According to r²SCAN, the neutral indium vacancy (V_In) in AgCu3In in P-1, #2 (30-atom cell, from the pure elements) has a formation energy of 1.42 eV.